First-principles data

According to r2SCAN+rVV10, RhNi<sub>3</sub>Mg<sub>8</sub> in C2/m has a mean atomic volume of 16.4 A^3/atom.